Crystal  Space group  Case  Method  Remark  Result
4H-silicon carbide  P63mc, No. 186  defect pair of a substitutional vanadium impurity at the Si site and H in an interstitial position, 4H polytype, charge +2, C3v symmetry, atom: the defect's H, with 1 C and 1 V as neighbours  r²SCAN  further local modes may be missing  largest eigenvalue of the on-site force-constant matrix (all other atoms held fixed) 34.3 eV/Å²; intermediate principal value of the onsite force-constant tensor Φii (all other atoms clamped) 1.16 eV/Å²; smallest eigenvalue of the on-site force-constant matrix with all other atoms held fixed 1.12 eV/Å²; harmonic zero-point energy difference (H minus D) 73 meV
monoclinic ZrO2  P21/c  C on O's site next to Cl on O's site, charge +3, at a 3-fold site of O, C1 symmetry, atom: the defect's C, with 2 O and 5 Zr as neighbours  r²SCAN  -  largest eigenvalue of the on-site force-constant matrix (all other atoms held fixed) 25.2 eV/Å²; intermediate principal value of the onsite force-constant tensor Φii (all other atoms clamped) 14.8 eV/Å²; smallest eigenvalue of the on-site force-constant matrix with all other atoms held fixed 13.6 eV/Å²
baddeleyite-type hafnium oxide  -  B in an interstitial position (B_i), charge +1, C1 symmetry, atom: the defect's B, with 2 O and 3 Hf as neighbours  r²SCAN  -  largest eigenvalue of the on-site force-constant matrix (all other atoms held fixed) 34.1 eV/Å²; intermediate principal value of the onsite force-constant tensor Φii (all other atoms clamped) 29.0 eV/Å²; smallest eigenvalue of the on-site force-constant matrix with all other atoms held fixed 9.53 eV/Å²
InGaZnO4 (IGZO)  P2/m, No. 10  Al–O defect pair (Al_Zn–O_i), Ga and Zn ordered in rows, charge +1, C1 symmetry, atom: the defect's Al, with 5 O as neighbours  r²SCAN  -  largest eigenvalue of the on-site force-constant matrix (all other atoms held fixed) 23.6 eV/Å²; intermediate principal value of the onsite force-constant tensor Φii (all other atoms clamped) 22.5 eV/Å²; smallest eigenvalue of the on-site force-constant matrix with all other atoms held fixed 20.9 eV/Å²
β-Si3N4  P63/m  interstitial O next to interstitial O, charge -2, C1 symmetry, atom: the defect's O with the shorter distance to its nearest Si, with 2 Si as neighbours  r²SCAN  the defect has a further local mode, which wasn't calculated  largest eigenvalue of the on-site force-constant matrix (all other atoms held fixed) 40.1 eV/Å²; intermediate principal value of the onsite force-constant tensor Φii (all other atoms clamped) 15.9 eV/Å²; smallest eigenvalue of the on-site force-constant matrix with all other atoms held fixed 12.0 eV/Å²
α-quartz SiO2  P3221  interstitial F next to interstitial H, charge 0, C1 symmetry, atom: the defect's F, with 1 Si as neighbours  r²SCAN  -  largest eigenvalue of the on-site force-constant matrix (all other atoms held fixed) 34.7 eV/Å²; intermediate principal value of the onsite force-constant tensor Φii (all other atoms clamped) 5.78 eV/Å²; smallest eigenvalue of the on-site force-constant matrix with all other atoms held fixed 4.99 eV/Å²
Si2N2O (disilicon dinitride oxide)  Cmc21, No. 36  vacancy–H defect pair (V_N–H_i), charge -2, C1 symmetry, atom: the defect's H, with 1 Si as neighbours  r²SCAN  -  largest eigenvalue of the on-site force-constant matrix (all other atoms held fixed) 11.6 eV/Å²; intermediate principal value of the onsite force-constant tensor Φii (all other atoms clamped) 3.92 eV/Å²; smallest eigenvalue of the on-site force-constant matrix with all other atoms held fixed 3.08 eV/Å²; harmonic zero-point energy difference (H minus D) 66 meV
α-Al2O3  R-3c  C on O's site next to interstitial H, charge -1, C1 symmetry, atom: the defect's C, with 1 H and 4 Al as neighbours  r²SCAN  -  largest eigenvalue of the on-site force-constant matrix (all other atoms held fixed) 46.2 eV/Å²; intermediate principal value of the onsite force-constant tensor Φii (all other atoms clamped) 38.4 eV/Å²; smallest eigenvalue of the on-site force-constant matrix with all other atoms held fixed 27.4 eV/Å²
diamond cubic silicon  -  Pt–C defect pair (Pt_Si–C_i), charge +1, Cs symmetry, atom: the defect's C, with 3 Si as neighbours  r²SCAN  -  largest eigenvalue of the on-site force-constant matrix (all other atoms held fixed) 38.3 eV/Å²; intermediate principal value of the onsite force-constant tensor Φii (all other atoms clamped) 16.1 eV/Å²; smallest eigenvalue of the on-site force-constant matrix with all other atoms held fixed 3.95 eV/Å²
wurtzite AlN  P63mc  N on Al's site, charge 0, Cs symmetry, atom: the defect's N, with 3 N as neighbours  r²SCAN  -  largest eigenvalue of the on-site force-constant matrix (all other atoms held fixed) 19.3 eV/Å²; intermediate principal value of the onsite force-constant tensor Φii (all other atoms clamped) 17.3 eV/Å²; smallest eigenvalue of the on-site force-constant matrix with all other atoms held fixed 15.9 eV/Å²
monoclinic gallium oxide  -  O interstitial (O_i), charge 0, at a 3-fold site of O, C1 symmetry, atom: the defect's O, with 1 O and 1 Ga as neighbours  r²SCAN  -  largest eigenvalue of the on-site force-constant matrix (all other atoms held fixed) 34.6 eV/Å²; intermediate principal value of the onsite force-constant tensor Φii (all other atoms clamped) 12.5 eV/Å²; smallest eigenvalue of the on-site force-constant matrix with all other atoms held fixed 2.66 eV/Å²
zircon-type hafnium silicate  -  substitutional P impurity at the Si site (P_Si), charge +1, D2d symmetry, atom: the defect's P, with 4 O as neighbours  r²SCAN  -  largest eigenvalue of the on-site force-constant matrix (all other atoms held fixed) 74.4 eV/Å²; intermediate principal value of the onsite force-constant tensor Φii (all other atoms clamped) 56.6 eV/Å²; smallest eigenvalue of the on-site force-constant matrix with all other atoms held fixed 56.6 eV/Å²
cubic diamond (carbon)  -  N–H defect pair (N_C–H_i), charge 0, C3v symmetry, atom: the defect's N, with 1 H and 3 C as neighbours  r²SCAN  -  largest eigenvalue of the on-site force-constant matrix (all other atoms held fixed) 51.6 eV/Å²; intermediate principal value of the onsite force-constant tensor Φii (all other atoms clamped) 49.6 eV/Å²; smallest eigenvalue of the on-site force-constant matrix with all other atoms held fixed 36.3 eV/Å²
diamond-cubic germanium  -  vacancy–H defect pair (V_Ge–H_i), at the measured lattice, charge -3, C3v symmetry, atom: the defect's H, with 1 Ge as neighbours  r²SCAN  the cell may be too small  largest eigenvalue of the on-site force-constant matrix (all other atoms held fixed) 14.9 eV/Å²; intermediate principal value of the onsite force-constant tensor Φii (all other atoms clamped) 0.73 eV/Å²; smallest eigenvalue of the on-site force-constant matrix with all other atoms held fixed 0.70 eV/Å²; harmonic zero-point energy difference (H minus D) 52 meV
zinc-blende gallium arsenide  -  H–H defect pair (H_i–H_i), charge 0, Cs but nearly D2d symmetry, atom: the other of the defect's two H, with 1 H as neighbours  r²SCAN  -  largest eigenvalue of the on-site force-constant matrix (all other atoms held fixed) 32.3 eV/Å²; intermediate principal value of the onsite force-constant tensor Φii (all other atoms clamped) 1.48 eV/Å²; smallest eigenvalue of the on-site force-constant matrix with all other atoms held fixed 0.53 eV/Å²; harmonic zero-point energy difference (H minus D) 57 meV
wurtzite gallium nitride  P63mc, No. 186  vacancy–H defect pair (V_N–H_i), charge +2, C3v symmetry, atom: the defect's H, with 4 Ga as neighbours  r²SCAN  the H fills the vacancy  largest eigenvalue of the on-site force-constant matrix (all other atoms held fixed) 1.92 eV/Å²; intermediate principal value of the onsite force-constant tensor Φii (all other atoms clamped) 1.78 eV/Å²; smallest eigenvalue of the on-site force-constant matrix with all other atoms held fixed 1.71 eV/Å²; harmonic zero-point energy difference (H minus D) 37 meV